Formula & Method & Remark & Result \\
\hline
single HCl molecule on suspended single-layer h-BN containing a one-ring, six-atom vacancy with 6 singly H-terminated edge atoms & transition-state theory on RPBE-D3(0) on r²SCAN+rVV10 geometries & not checked against measurements; rough, by a factor of ten or more; no tunnelling & log10 of the number of permeation-barrier crossings per pore per second from feed gas at 1 bar and 25 °C -23.3; log10 of the number of permeation-barrier crossings per pore per second from feed gas at 1 bar and 400 °C -7.6 \\
one H$_{2}$ molecule on free-standing nanoporous graphene (one C6 ring removed, 6 edge atoms each passivated by one H) & transition-state theory on r²SCAN+rVV10 & not checked against measurements; rough, by a factor of ten or more; no tunnelling & log10 of the number of permeation-barrier crossings per pore per second from feed gas at 1 bar and 25 °C -4.4; log10 of the pre-exponential term of the membrane-crossing rate in s⁻¹ per pore, from feed gas at 1 bar and 25 °C 5.1; log10 of the number of permeation-barrier crossings per pore per second from feed gas at 1 bar and 400 °C 1.9; log10 of the pre-exponential term of the membrane-crossing rate in s⁻¹ per pore, from feed gas at 1 bar and 400 °C 6.1 \\